Simulation summary

crystal	symmetry	case	method	calculated lowest direct bandgap [eV]
ordered Ge0.125Si0.875C	No. 156	-	HSE06@PBE	4.394
Cs6CuAgO2 (cesium copper silver oxide)	No. 187	ε_biax = -1.5% in the (0001) plane	DFT (r2SCAN)	1.745